Computed values

Crystal, Symmetry, Case, Method, Result
Tl2MnSnS4, I-42m, -, PBEsol+DMFT, largest paramagnetic-state d-shell local moment at long times 4.774 Bohr magnetons; largest instantaneous d-shell moment m_inst 4.798 Bohr magnetons
Ti5Pt3, Im-3m, in the unit cell of Ti5Rh3, r²SCAN, density of electronic states g(E) within roughly 0.2 eV on either side of the Fermi level 0.797 states/eV per atom